compound & symmetry & method & result \\
\hline
GaPt$_{3}$Y$_{4}$ & Pmm2, No. 25 & r²SCAN & average Bader volume per Y atom 15.8 Å^3; average Bader volume per Pt atom 30.1 Å^3; average Bader volume per Ga atom 26.4 Å^3 \\
C13H12Cl2O6Zn & P-1 & r2SCAN+rVV10 shifted to the HSE06 gap & static index of refraction (electronic only) 1.76; ε$_{∞}$ 3.10; optical constant n at 589 nm 1.82; long-wavelength birefringence 0.256; optical birefringence at 589 nm 0.318; Abbe value 16 \\
Ti2CrMn5B2 & P4/mbm & r²SCAN & C$_{11}$ 291 GPa; C$_{12}$ 62.8 GPa; C$_{13}$ 82.7 GPa; C$_{33}$ 195 GPa; C$_{44}$ 139 GPa; C$_{66}$ 136 GPa \\
Ga2VMoO6 & C2/c & r2SCAN+U & θ$_{CW}$ -0.43 K \\